Computed values

1. ordered Mg₀.₇₅Cd₀.₂₅Te (P4̄3m, no. 215): r²SCAN and r²SCAN+rVV10 static dielectric constant 8